Calculated properties

RhIr₂W (Amm2), neutral antisite W on the Rh sublattice, 32-atom cell, μ_i = μ_i(pure element) by PET-OMAD-S (machine-learned potential) → ΔE_f 0.46 eV
beta-zinc molybdenum oxide, substitutional In on the Zn site, 1 in every 4 substituted by PBEsol+DMFT → largest lasting magnetic moment of any d shell in the paramagnetic regime 0.473 μB, max. instantaneous d moment 1.596 μB
Ag₃Au₃Mg₂(0 1 0) surface (Immm), 9.6 Å thin film by GGA-PBEsol → WF 4.45 eV
InGaAl2Se6 (Cm) by rev-vdW-DF2 → shear modulus (VRH average) 14.23 GPa, VRH-averaged elastic modulus E 37.53 GPa, maximum phonon frequency at Γ (simulation cell) 385.2 cm⁻¹, E_mix (ref. InAlSe₃ and GaAlSe₃, both Cmc21) 3.888 meV atom⁻¹, VRH Poisson's ratio 0.318
PtSn₄S₉Se (Cm) by MACE-MPA-0+D3(BJ) (machine-learned potential) → shear modulus (VRH average) 25.70 GPa, VRH-averaged elastic modulus E 64.85 GPa, VRH Poisson's ratio 0.262
potassium manganese trichloride(1 0 0) surface (P4/mbm), 10.3 Å thin film by BEEF-vdW (remark: not the ground state) → ionization potential (IP) 5.80 eV
RhW₃B₃ (Cmcm), substitutional C on the B site (next to 2 B), 1 in every 18 substituted by GGA-PBEsol → DOS near E_F (about ±0.4 eV) 0.401 states/eV per atom
AuBa₂ (I4/mmm), substitutional Sr on the Ba site, 1 in every 18 substituted by r²SCAN → substitutional energy 0.04 eV
SnZrHf₂S₈ (C2/m), ultrathin sheet, 1 layer thick by r2SCAN+D3(BJ) → ionization potential (IP) 6.87 eV
Pd₃Ti(1 0 0) surface (I4/mmm), 7.7 Å thin film by HSE (remark: doubtful: it includes the strain energy of another functional's geometry) → surface formation energy 1.86 J m⁻²
GaCr₆As (Pm3̄), substitutional Hg on the Ga site, 1 in every 4 substituted by GGA-PBEsol → DOS near E_F (about ±0.4 eV) 0.798 states/eV per atom
perovskite MoCaO₃ by HSE → DOS near E_F (about ±0.4 eV) 0.372 states/eV per atom
Al₄CuNi₂ (R3̄m) by MACE-MPA-0 (machine-learned potential) → lowest ω_opt(Γ) (< 0 if imaginary) 117.1 cm⁻¹
InGe₆Te₈ (R3̄), ultrathin sheet, 1 layer thick by r2SCAN+rVV10 → DOS near E_F (about ±0.2 eV) 0.782 states/eV per atom
MgCaS₂O₈ (P3̄m1), substitutional Au on the Mg site, 1 in every 6 substituted by r²SCAN → substitutional energy 9.06 eV
Cu₄Au (Immm) by GGA-PBEsol → bulk modulus K 169 GPa